Task: estimate the r2SCAN result for erbium incorporated on the silicon sublattice in CN₄Si₂ (Aea2).
Answer: number of unpaired spins in the +3 charge state (4f electrons not counted) 0.0, number of unpaired spins in the 0 charge state (4f electrons not counted) 1 and number of unpaired spins in the -1 charge state (4f electrons not counted) 0.0